Simulation summary

NaRbS in P4/nmm, no. 129 by r2SCAN+D3(BJ)-ATM -> static k value 7
rock-salt ZnO in Fm-3m, -1.5% uniaxial strain along [111] by r2SCAN+D4 -> static k value 23; vs experiment: unstrained ZnO (P63mc): static permittivity 8.5 (300 K)